Computed values

[r2SCAN+rVV10] BaIr2Ge2 (space group #14), (110) surface plane: E_vac − EF = 2.84 eV